Within r2SCAN, KCu₂H₃P₂O₈F₂ (space group C2/m, no. 12) is found to have a shear modulus of 26 GPa and a Young's modulus of 65 GPa.
Within r2SCAN, a neutral Si vacancy (VSi) in Cs₂BeSiTe₂Se₂ (space group C2, no. 5) is found to have a change of the net moment by a vacancy of 0.00 μB.
Within r2SCAN, a neutral N vacancy (VN) in CdGa₃₉N₄₀ (space group I4̄, no. 82) (at the N-rich extreme) is found to have a formation energy of 0.32 eV.
Within r2SCAN, a neutral N vacancy in Gd2FeN3 (space group Immm) (N-rich) is found to have a formation energy of 1.51 eV.
HgTiS₂ (space group R3̄m, no. 166) was studied in r2SCAN, where its formation energy equals -1.11 eV/atom.
Within HSE06, CaLaSnSbO7 (space group Imma) is found to have a theoretical least direct gap of 3.32 eV.
RbInW₂O₈ (space group C2/c, no. 15) was studied in r2SCAN, where its shear modulus equals 37 GPa and its Young's modulus equals 96 GPa.
Within PBEsol, TbMoSi (space group Pmmn) is found to have a shear modulus of 57 GPa and a Young's modulus of 148 GPa.
Within r2SCAN+rVV10, NaScTe₂ (space group R3̄m, no. 166) is found to have a density of 4.72 g/cm³, an energy above competing phases of -95 meV/atom and a cohesive energy of 4.00 eV/atom.
Rb2NaFeF6 (space group Fm-3m) was studied in a learned potential, on slabs that it relaxed and DFT didn't, where its mean surface energy of the equilibrium shape, from slabs that a learned potential relaxed and DFT didn't equals 0.54 J/m², its share of the equilibrium shape on its main form of face, from slabs that a learned potential relaxed and DFT didn't equals 48 %, its flatness of the equilibrium shape, from slabs that a learned potential relaxed and DFT didn't equals 1, its elongation of the equilibrium shape, from slabs that a learned potential relaxed and DFT didn't equals 1 and its sphericity of the equilibrium shape, from slabs that a learned potential relaxed and DFT didn't equals 0.97.
Within r2SCAN, BaPbAlTaO₆ (space group F4̄3m, no. 216) is found to have a theoretical least direct gap of 4.19 eV.
Within r2SCAN+rVV10, with faces that a learned potential relaxed and DFT didn't, CsCo₃InSn₄ (space group P6/mmm, no. 191) is found to have a formation energy of a 5 nm particle, from slabs that a learned potential relaxed and DFT didn't of 0.071 eV per atom.
AgAuSc2O4 (space group Pbcm) was studied in HSE06, where its theoretical band gap equals 3.33 eV.
Within PET-MAD corrected by r2SCAN+U, by classical dynamics, La₃Bi₅O₁₂ (space group I4̄3m, no. 217) (element: O, temperature: 1200, vacancies: 2) (remark: from a line fitted to a curved Arrhenius plot) is found to have an activation energy of O's diffusion with 2% of its sites empty, in dynamics under a potential corrected by DFT of 1.43 eV.
A (1 1 0)-oriented surface of Sc₂HfN₃ (space group I4/mmm, no. 139) was studied in r2SCAN, where its work function equals 2.02 eV.
Be₂SnGeP₄ (space group I4̄, no. 82) was studied in r2SCAN+rVV10, where its volume equals 18.5 Å³/atom.
Within r2SCAN, Au₂Al₃Si (space group Pn3̄m, no. 224) is found to have a bulk modulus of 118 GPa.
half-Heusler MnNiSb (space group F-43m) was studied in r2SCAN, where its shear modulus equals 56 GPa and its Young's modulus equals 144 GPa.
Within r2SCAN+rVV10, CuMgF₆ (space group P1̄, no. 2) is found to have a shear modulus of 33 GPa and a Young's modulus of 82 GPa.
Within r2SCAN, Fe₂Pt₇ (space group P3̄1m, no. 162) is found to have a volume of 14.8 Å³/atom.
ScInAl₂O₆ (space group P3̄m1, no. 164) was studied in r2SCAN, where its electronic permittivity by r2SCAN equals 3.70.
Within r2SCAN+rVV10, Li₆MgTe₄ (space group Fd3̄m, no. 227) is found to have a density of 3.42 g/cm³ and a cohesive energy of 3.01 eV/atom.
Within PBEsol, Li₂Zr₅N₇ (space group I4/mmm, no. 139) is found to have a formation energy of -1.58 eV/atom.
Within r2SCAN+rVV10, the (001) surface of Ta11Pd20Hg8 (space group Pmmn) is found to have a surface energy of 0.47 J/m2.